Calculated properties

Compound, Symmetry, System, Method, Remark, Result
AlN, No. 186, "Al primary knock-on atom (PKA), wurtzite structure, bonded to 4 N, 192-atom cell at 0 K, kicked about 3° off the line of one of its bonds, away from that neighbour, 67° from pointing at a bonded neighbour, 72° from the c axis, on a line that passes 1.3 Å from the Al atom 4.2 Å ahead, one trajectory after a recoil of 29.7 eV", HSE06 on r2SCAN geometries, not checked against measurements, potential energy over the perfect crystal's (at the trajectory's highest frame) 22.82 eV
GaN, -, "V_{Ga}-B_{Ga} pair, net spin 1 μB at charge -2 and 0 μB at charge -3", HISS, "from an extrapolated curve; such barriers missed their lab check, and real ones can be far lower", classical capture barrier from the configuration-coordinate curves (hole capture at charge -3) 1.36 eV
clean (100) surface of TiN, -, "reaction [CH3O]* + Ru(EtCp)2 → EtCp* + [CH3O]Ru(EtCp) (Ru(EtCp)2 = bis(ethylcyclopentadienyl)ruthenium) at a full inhibitor layer of trimethoxy(phenyl)silane (bound by SiPh(OMe)3 → SiC8H11O2* + CH3O*; 1.1 per nm²), 1.78 nm² cell, gas at 10 Pa", transition-state theory on r2SCAN+rVV10, not checked against measurements; no saddle was found; the products lie above the transition state; with estimated vibrations, log10 of the reaction probability per collision (250 °C) -36.3
bare NiAl (110) substrate, -, "Ga atom (in Cl2Ga; bonded to 2 Cl, and to 2 Ni of the surface) of reacted GaCl3 (split into Cl2Ga (on Al and Ni) and Cl (on Al and Ni)), coverage 1.08 per nm²", PBEsol ΔSCF on r2SCAN+rVV10 geometries, "its lab check passed, but had no case like this; its calibration, in a metal, may not carry over; other products may be lower", "core-level Ga 2p3/2 binding energy (from the Fermi level, calibrated to one measured line) 1117.10 eV"
Si, -, "V_{Si}-Ge_{Si} pair, charge +1, spin 1/2, about Cs symmetry, nucleus: Si with 4 Si at 2.36 Å, 5.92 Å from the atom with the most spin, mean of 2 alike", DD-PBE0 on HSE06 geometries, sensitive to the k-mesh; the isotropic part lacks core polarization, isotropic ²⁹Si hyperfine coupling a -11.4 MHz; axial ²⁹Si hyperfine coupling b (A∥ = a + 2b) -1.86 MHz
the reaction Rh(C2H4)2(Cp)* → Rh(cyclo[CCHCHCHCH])(C2H4)2* + H* on Rh(211), -, -, r2SCAN+rVV10//rev-vdW-DF2, this method puts whole depositions too far uphill; the slab's lower magnetic state isn't used, reaction energy (each species adsorbed separately) -1.56 eV
bare Cu(111), -, "reaction HfCp(NMe2)3 → C11H22HfN3* + H* (by C-H scission; HfCp(NMe2)3 = (cyclopentadienyl)tris(dimethylamido)hafnium) at a full inhibitor layer of butylamine (bound by BuNH2 → C4H10N* + ½ H2; 6.1 per nm²), less one molecule per cell,, 1.48 nm² cell", rev-vdW-DF2//r2SCAN+rVV10, "not checked against measurements; a higher saddle may lie on the way; a surface atom is drawn up, over an unknown barrier; an unconfirmed saddle", "transition-state energy (relative to the separated reactants) 1.98 eV; activation barrier (from the adsorbed state) 2.47 eV; shift of the transition-state energy by the inhibitor (inhibited less uninhibited surface, each at its best site) 2.32 eV"
vitreous MgAl₂O₄, -, "reaction Al-O + H2O → Al-OH + H-O of one molecule with one Al-O bond, mean over 2 typical bonds", r2SCAN on r2SCAN+rVV10 geometries, "barely checked against measurements; a learned potential made the glass; probably about 0.2 eV too low, to judge by coupled cluster on molecules; the search is unsure in glasses with a metal; many such bonds gave no path; the molecule may have easier ways to react; at some sites the attacked bond doesn't fully break; at some sites a higher saddle may lie on the way", transition-state energy (relative to the free gas and the empty glass) 1.96 eV